Calculated properties

With SevenNet-0 (machine-learned potential), we obtain for MgSiSe3 [R-3, rhombohedral] a formation energy of -0.57 eV per atom.
Calculations on wurtzite-stannite Cu2ZnSiS4 with rev-vdW-DF2 (remark: doubtful: it includes the strain energy of another functional's geometry) yield a formation energy of -0.64 eV per atom.